trigonal FeCo3Ni8 (P-31m)
functional: r2SCAN+rVV10
E_form: -0.03 eV/atom

monoclinic NbMoS2Se2 (C2/m)
functional: DFT-r2SCAN
remark: doubtful: it includes the strain energy of another functional's geometry
E_form: -0.98 eV/atom

Ti6Ni7Al16 (Fm-3m)
functional: PET-OMat-S (machine-learned potential)
E_form: -0.57 eV/atom

Lu2Si2O7 (C2/m)
functional: DFT-r2SCAN
E_form: -3.52 eV/atom

trigonal La3Bi2S (P-3m1)
functional: DFT-PBEsol
E_form: -1.41 eV/atom

tetragonal Ba2Sr2Bi2S (I4/mmm)
functional: AM05
E_form: -1.36 eV/atom

monoclinic cadmium stannate (C2/m)
functional: MACE-MPA-0 (machine-learned potential)
E_form: -1.41 eV/atom

rhombohedral Be4SeO7 (R3)
functional: DFT-PBEsol
E_form: -1.27 eV/atom

tetragonal CeNi9Si2 (I4_1/amd)
functional: rMS-RPBEl
remark: doubtful: it includes the strain energy of another functional's geometry
E_form: -0.46 eV/atom

NbOBr2 (C2), sheet, 1 layer
functional: rVV10
E_form: -1.78 eV/atom

monoclinic NaLi2AgIn2Ga2S8 (C2)
functional: DFT-PBEsol
E_form: -0.83 eV/atom

monoclinic Ag2HgGeS3Te (Cm)
functional: PET-OMAD-S (machine-learned potential)
E_form: -0.18 eV/atom